When a Hf atom (bonded to 6 O at 1.99 to 2.31 Å; 5.5 Å from the defect's centre; 1.4 Å into the orthorhombic Hf0.5Zr0.5O2 from the interface) at an O vacancy with added 2 H (charge +4; 0.4 Å into the amorphous SiO2 from the interface) in a stack of (100)-oriented orthorhombic Hf₀.₅Zr₀.₅O₂ on amorphous SiO₂ is calculated with HSE06 ΔSCF (remark: atoms' shifts narrowly missed their lab check; one small model of the interface; the alloy is an ordered stand-in; the passivant doesn't stay bonded at the defect; the frozen core made Hf's shifts 21% too large in test molecules), the change in the same atom's Hf 4f binding energy on introducing the defect is 1.03 eV.
When a Hf atom (bonded to 8 O at 2.04 to 2.34 Å; 3.2 Å from the defect's centre; 2.0 Å into the amorphous HfO2 from the interface) at interstitial O (charge 0; 3.4 Å into the amorphous HfO2 from the interface) in a stack of amorphous HfO2 on amorphous SiO2 is calculated with r2SCAN ΔSCF on HSE06 geometries (remark: atoms' shifts narrowly missed their lab check; one small model of the interface; the frozen core made Hf's shifts 21% too large in test molecules), the change in the same atom's Hf 4f binding energy on introducing the defect is -0.10 eV.
When a Hf atom (bonded to 4 O at 2.04 to 2.15 Å and 2 N at 2.37 to 2.41 Å; 3.1 Å from the defect's centre; 0.9 Å into the amorphous HfO2 from the interface at the N face (000-1) of GaN) at an N dangling bond (backed by three Ga) (charge 0; spin moment 1 μB; 1.2 Å into the GaN from the interface at the N face (000-1) of GaN) in a stack of (0001) GaN capped with HfO₂ is calculated with HSE06 ΔSCF (remark: atoms' shifts narrowly missed their lab check; one small model of the interface; the mean of any spin-split line; the frozen core made Hf's shifts 21% too large in test molecules), the change in the same atom's Hf 4f binding energy on introducing the defect is -0.01 eV.
When a Hf atom (bonded to 6 O at 2.01 to 2.31 Å and 1 F at 2.08 Å; bonded to the added F; 2.7 Å into the orthorhombic Hf0.5Zr0.5O2 from the electrode's outer plane that the polarization points towards) at F on O's site (3.8 Å into the orthorhombic Hf0.5Zr0.5O2 from the electrode's outer plane that the polarization points towards) in a stack of orthorhombic Hf₀.₅Zr₀.₅O₂ capacitor with TiN(111) electrodes and an excess of 5.6 oxygen atoms per nm² is calculated with PBEsol ΔSCF on r2SCAN geometries (remark: atoms' shifts narrowly missed their lab check; one small model of the interface; the oxide has a head-to-head domain wall; without the defect, a final state screened by an electron from the metal, up to 1 eV under the poorly screened one; a final state screened by an electron from the metal, up to 1 eV under the poorly screened one; the frozen core made Hf's shifts 21% too large in test molecules), the change in the same atom's Hf 4f binding energy on introducing the defect is -0.03 eV, the initial-state component of the Hf 4f CLS vs. the same atom in the defect-free cell is 0.28 eV and the contribution of final-state screening to the hafnium 4f XPS shift compared with the same atom without the defect is -0.31 eV.
When a Hf atom (bonded to 6 O at 2.11 to 2.23 Å and 1 F at 2.11 Å; bonded to the added F; 5.2 Å into the amorphous HfO2 from the interface) at an O vacancy with added F (charge +1; 5.5 Å into the amorphous HfO2 from the interface) in a stack of amorphous HfO₂ on an amorphous In₂O₃ substrate is calculated with r2SCAN ΔSCF on HSE06 geometries (remark: atoms' shifts narrowly missed their lab check; one small model of the interface; the frozen core made Hf's shifts 21% too large in test molecules), the change in the same atom's Hf 4f binding energy on introducing the defect is 0.57 eV.
We ran r2SCAN ΔSCF on the vacancy–zirconium complex (V(O)–Zr(Hf)) in monoclinic HfO₂ (space group P2₁/c) (charge -2, on the O site with 4 Hf at 2.14 to 2.25 Å, atom: Hf with 6 O at 2.11 to 2.24 Å, 2.0 Å from the defect) (remark: such values missed their lab check, which had only other elements; the ground state's spin is unsure; the frozen core may make Hf's shifts 10 to 20% too large; less sure, as charge may have moved towards the hole) and found that its Hf 4f binding energy shift with respect to the pristine bulk is -2.02 eV and its final-state term of the Hf 4f CLS (referenced to the defect-free bulk) is -1.02 eV.
When the hafnium–calcium complex (Hf(Ga)–Ca(Ga)) in beta-Ga₂O₃ (charge 0, on the Ga site with 6 O at 1.94 to 2.07 Å, atom: Hf with 6 O at 1.96 to 2.16 Å, part of the defect) is calculated with HSE06 ΔSCF on r2SCAN geometries (remark: such values missed their lab check, which had only other elements; the frozen core may make Hf's shifts 10 to 20% too large), the Hf 4f core-level binding energy shift relative to substitutional Hf on the Ga site in charge state +1 is -0.63 eV.
When a Hf atom (bonded to 7 O at 2.02 to 2.36 Å; 1.7 Å from the defect's centre; 0.6 Å into the amorphous HfO2 from the interface) at an O vacancy (charge +2; 0.5 Å into the amorphous HfO2 from the interface) in a stack of amorphous HfO₂ on an amorphous Al₂O₃ substrate is calculated with r2SCAN ΔSCF on HSE06 geometries (remark: atoms' shifts narrowly missed their lab check; one small model of the interface; includes a wider rearrangement of the stack; atoms move off their sites; the frozen core made Hf's shifts 21% too large in test molecules), the Hf 4f XPS peak shift toward higher binding energy from the average position inside the amorphous HfO₂ before the defect is introduced is 0.75 eV.
We ran r2SCAN ΔSCF on HSE06+D3(BJ) geometries on a Hf atom (bonded to 5 O at 1.96 to 2.16 Å; 2.2 Å from the defect's centre; 2.1 Å into the amorphous HfO2 from the interface) at an O vacancy (charge +2; 4.2 Å into the amorphous HfO2 from the interface) in a stack of HfO₂ (amorphous) on WSe₂ (monolayer) (remark: atoms' shifts narrowly missed their lab check; one small model of the interface; atoms move off their sites; the frozen core made Hf's shifts 21% too large in test molecules) and found that its Hf 4f XPS peak shift toward higher binding energy from the average position inside the amorphous HfO₂ before the defect is introduced is 0.30 eV.